Simulation summary

According to optPBE-vdW, NiKCsCl5 in Imm2 (remark: doubtful: the cell and its end members may not have kept one structure) has an energy of mixing ΔE_mix (reference states: K2NiCl5 and Cs2NiCl5, both in space group I4mm) of 12.32 meV per atom.